DFT results

At the DFT-PBEsol level, tetragonal Sr3PbSe4 (#123) (+1% biaxial strain in the (001) plane) (remark: doubtful) shows a one-third of the trace of the high-frequency dielectric tensor of 7.956 and a long-wavelength refractive index n∞ averaged over polarisation directions of 2.821.
According to DFT-PBEsol, orthorhombic TaZrCN (#25) has a compression modulus of 297 GPa.
According to DFT (r2SCAN), orthorhombic ordered In0.25Al0.75As (#25) has a D_calc of 4.262 g/cc, a mean NN distance of 2.476 Å, a unit-cell edge length a of 4.085 Å, a b-axis length of 8.181 Å, a unit cell dimension c of 5.776 Å and an avg. NN distance at the As site (4 neighbors) of 2.505 Å.
At the hybrid DFT (HSE06) level, Cu2InAlS2Se2 (P1) (remark: without LO-TO splitting) shows a highest Γ-point phonon frequency of 423 cm^-1.